ordered Hg₀.₅Cd₀.₅Te₀.₅Se₀.₅ (space group I2₁2₁2₁, No. 24), temperature: 300
functional: Boltzmann equation in r2SCAN+rVV10
average κ_lat (r2SCAN+vdW, 300 K): 0.572 W/(m K)
lattice contribution to the thermal conductivity along the least conducting axis at 300 K, calculated by solving the BTE with the r²SCAN functional: 0.44 W/(m K)
anisotropy factor κ_lat(max)/κ_lat(min) at T = 300 K from the BTE with the r2SCAN meta-GGA: 1.48
r2SCAN BTE mode-averaged phonon linewidth normalized by frequency at 300 K: 7.19 %
coherence fraction κC/(κP + κC) at 300 K from r2SCAN BTE calculations: 17.66 %

ordered Mg₀.₅Zn₀.₅S (space group Pna2₁, No. 33), temperature: 300
functional: Boltzmann equation in r2SCAN+rVV10
average κ_lat (r2SCAN+vdW, 300 K): 12.6 W/(m K)
lattice contribution to the thermal conductivity along the least conducting axis at 300 K, calculated by solving the BTE with the r²SCAN functional: 11.71 W/(m K)
anisotropy factor κ_lat(max)/κ_lat(min) at T = 300 K from the BTE with the r2SCAN meta-GGA: 1.17
r2SCAN BTE mode-averaged phonon linewidth normalized by frequency at 300 K: 1.10 %
coherence fraction κC/(κP + κC) at 300 K from r2SCAN BTE calculations: 1.00 %